{"compound": "gas-phase dissociative electron attachment e⁻ + InMe(OMe) → In(OMe)⁻ + CH3", "method": "CCSD(T)//ωB97X-D3(BJ)", "remark": "not checked against measurements", "0 K thermochemical threshold energy [eV]": 0.45}
{"compound": "gas-phase dissociative ionization e⁻ + Al(OMe)2 → Al(OMe)⁺ + OCH3 + 2 e⁻", "method": "r2SCAN-D4//ωB97X-D3(BJ)", "remark": "not checked against measurements", "0 K thermochemical threshold energy [eV]": 11.29}
{"compound": "gas-phase dissociative ionization e⁻ + APTES → CH3CH2OSi(CH2CH2CH2)(OCH2CH3)2 + NH2⁺ + 2 e⁻", "system": "parent molecule: (3-aminopropyl)triethoxysilane", "method": "B2GP-PLYP-D3(BJ)//ωB97X-D3(BJ)", "remark": "not checked against measurements", "0 K thermochemical threshold energy [eV]": 14.62}
{"compound": "electron-impact ion-pair formation from gas-phase CrH2 giving CrH⁺ and H⁻", "method": "B2GP-PLYP-D3(BJ)//ωB97X-D3(BJ)", "remark": "not checked against measurements", "0 K thermochemical threshold energy [eV]": 9.04}
{"compound": "electron-attachment-induced fragmentation of vapor-phase SiHFCl2 into SiHCl2⁻ and neutral F", "method": "r2SCAN-D4//ωB97X-D3(BJ)", "remark": "not checked against measurements", "0 K thermochemical threshold energy [eV]": 4.34}
{"compound": "gas-phase dissociative ionization e⁻ + InMe(OMe) → In(OMe) + CH3⁺ + 2 e⁻", "method": "r2SCAN-D4//ωB97X-D3(BJ)", "remark": "not checked against measurements", "0 K thermochemical threshold energy [eV]": 10.79}
{"compound": "gas-phase dissociative ionization e⁻ + AlMe2(OH) → AlMe(OH) + CH3⁺ + 2 e⁻", "method": "PBE0-D3(BJ)//ωB97X-D3(BJ)", "remark": "not checked against measurements", "0 K thermochemical threshold energy [eV]": 13.36}
{"compound": "gas-phase dissociative electron attachment e⁻ + GeMe(OH)3 → Ge(OH)3⁻ + CH3", "method": "B2GP-PLYP-D3(BJ)//ωB97X-D3(BJ)", "remark": "not checked against measurements", "0 K thermochemical threshold energy [eV]": 0.99}
{"compound": "the gas-phase dissociative ionization e⁻ + Sn(NMe2)3 → Sn(NMe2)2 + NMe2⁺ + 2 e⁻", "method": "r2SCAN-D4//ωB97X-D3(BJ)", "remark": "not checked against measurements; a ground state's spin is unsure; the ion is taken intact, though it has a lower isomer", "0 K thermochemical threshold energy [eV]": 9.43}
{"compound": "gas-phase dissociative ionization e⁻ + Hf(NH2)(NMe2)3 → Hf(NH2)(NMe2)2⁺ + NMe2 + 2 e⁻", "method": "PBE0-D3(BJ)//ωB97X-D3(BJ)", "remark": "not checked against measurements", "0 K thermochemical threshold energy [eV]": 9.32}
{"compound": "gas-phase dissociative electron attachment e⁻ + TaCl(OMe) → Ta(OMe) + Cl⁻", "method": "PBE0-D3(BJ)//ωB97X-D3(BJ)", "remark": "not checked against measurements; a ground state's spin is unsure", "0 K thermochemical threshold energy [eV]": 1.90}
{"compound": "gas-phase dissociative ionization e⁻ + In(iPr-fmd)2 → In(iPr-fmd) + iPr-fmd⁺ (rearranged) + 2 e⁻", "system": "iPr-fmd: N,N'-diisopropylformamidinato", "method": "B2GP-PLYP-D3(BJ)//ωB97X-D3(BJ)", "remark": "not checked against measurements", "0 K thermochemical threshold energy [eV]": 7.14}
{"compound": "gas-phase EI fragmentation pathway InClBr + e⁻ → InBr + Cl⁺ + 2e⁻", "method": "PBE0-D3(BJ)//ωB97X-D3(BJ)", "remark": "not checked against measurements", "0 K thermochemical threshold energy [eV]": 14.96}
{"compound": "gas-phase dissociative electron attachment e⁻ + SiHMe2Cl → SiHMe2 + Cl⁻", "method": "CCSD(T)//ωB97X-D3(BJ)", "remark": "not checked against measurements", "0 K thermochemical threshold energy [eV]": 1.40}
{"compound": "gas-phase dissociative ionization e⁻ + tBuNH2 → tBu⁺ + NH2 + 2 e⁻", "system": "parent molecule: tert-butylamine", "method": "CCSD(T)//ωB97X-D3(BJ)", "0 K thermochemical threshold energy [eV]": 10.43}
{"compound": "F⁻ production by DEA to gas-phase RuF3 with RuF2 as the neutral fragment", "method": "r2SCAN-D4//ωB97X-D3(BJ)", "remark": "not checked against measurements", "0 K thermochemical threshold energy [eV]": 0.20}